First-principles data

Q: What does DFT-r2SCAN give for monoclinic Ca2PtZn2 (space group C2/c)?
A: The states at the Fermi level is 0.40 per eV per atom.

Task: estimate the DFT-r2SCAN result for monoclinic BaPrTcN4 (space group P2_1/m) (remark: 4f levels left out).
Answer: energy above hull 0.0 meV/atom and density 5.62 g/cm³

Q: What does DFT-r2SCAN give for Ca2RhZn (space group P21/m)?
A: The shear modulus is 23.1 GPa, the Young's modulus is 59.0 GPa, the Poisson ratio is 0.28, the density is 4.31 g/cm³, the hydrostatic bulk modulus is 43.8 GPa and the universal anisotropy index is 0.23.

Task: estimate the r²SCAN+rVV10 result for monoclinic ordered SnSe0.75S0.25 (space group Pm).
Answer: electron mass within layers 0.19 m_e, electron density of states mass 0.46 m_e, effective density of conduction states at 300 K 7.7e+18 per cm³, distance to the next conduction band 0.64 eV, hole mass 0.46 m_e and hole mass within layers 0.33 m_e